Al5 Rh2 (P6_3/mmc) by DFT-r2SCAN => electron-phonon coupling strength 0.13, share of the total EPC constant due to the three lowest-frequency phonon branches 7 %, superconducting transition temperature 0.00 K, anisotropic T_c 0.00 K, γ (with electron-phonon mass enhancement) 1.6 mJ/(K² mol of formula units), N_↑(E_F) + N_↓(E_F) 0.09 per eV per atom